At the GGA-PBEsol level, a neutral Br-site vacancy (VBr) in tetragonal CuAgBr<sub>2</sub> (P-4m2, no. 115) (32-atom cell, from the pure elements) shows a formation energy of 2.00 eV.